We ran DD-PBE0 on HSE06 geometries on chlorine on a lattice site in cubic diamond (carbon) (charge +1, spin 1, about C2v symmetry, nucleus: Cl with 4 C at 1.69 to 2.03 Å, part of the defect, 2.03 Å from the atom with the most spin) (remark: the sign means little, as η is near 1) and found that its ³⁵Cl quadrupole coupling constant is 53.3 MHz.